Simulation summary

rhombohedral AlLaO$_3$ in No. 167 | DFT-PBE | directional harmonic mean hole mass ⟨1/m$_h$*⟩⁻¹: 1.669 m_e
MoO$_2$, nanosheet, both in-plane lattice constants changed by +2% | DFT-PBE | ionization potential (IP): 6.49 eV
PdPtGe$_2$ in No. 26 | DFT-PBEsol | theoretical density: 11.58 g/cm3 | nearest-neighbor distance averaged over all atoms: 2.485 Å | length of lattice vector a: 3.644 Å | length of lattice vector b: 6.138 Å | lattice parameter c: 5.728 Å | smallest separation between any platinum atom and another atom: 2.476 Å
Al3P2As in P3m1 | DFT-PBEsol | single-crystal elastic constant C13: 43.68 GPa | single-crystal elastic constant C33: 157.6 GPa | single-crystal elastic constant C44: 38.34 GPa
Lu12FeNi2Ga2 in I4/mmm | DFT-PBE | largest local spin magnetic moment μ$_{spin}$: 0.000 Bohr magnetons
NiZnGa$_2$ in No. 164, pressure: 6 GPa | AM05 | electronic density of states at the Fermi level N(E$_F$): 0.462 states/eV per atom | ⟨v$_F$⟩: 8.477 10⁵ m/s
In$_2$SiF$_6$ in No. 225 | SevenNet-0 (machine-learned potential) | volume per atom: 17.8 A^3/atom
HfZrSn2Se8, sheet, +2.4% uniaxial strain along a shortest lattice vector, other dimensions held | DFT-PBEsol | strain energy E$_s$: 4.739 meV/atom | 2D uniaxial stress σ (positive in tension): 1.438 N/m